Calculated properties

Within r²SCAN, LiTbMgWN4 (#7) is found to have a largest coupling of a longitudinal thickness vibration of 33.3 %, a largest longitudinal piezoelectric stress coefficient of 2.10 C/m², a largest transverse coefficient e31,f of a clamped film of 4.59 C/m², a largest longitudinal piezoelectric voltage coefficient of 355.3 mV m/N, a largest harvesting figure e31,f²/ε of 69.8 GPa and a hydrostatic piezoelectric coefficient of 52.1 pC/N.